Calculated properties

Within PBEsol + defect scattering theory, P on Rh's site in RhSi (space group Pnma) (remark: not checked against measurements; only the initial slope, as a whole at.% may add far less) is found to have a residual resistivity in the dilute limit (averaged over directions) of 195 μΩ cm per at.%.